Simulation summary

orthorhombic PtCu<sub>3</sub>Al<sub>8</sub> (C222, no. 21), neutral V<sub>Al</sub> defect (next to 11 Al, 2 Cu and 2 Pt), 36 atoms/cell
functional: RPBE
mean density of states in a window of roughly ±0.4 eV centred on E<sub>F</sub>: 0.376 states/eV per atom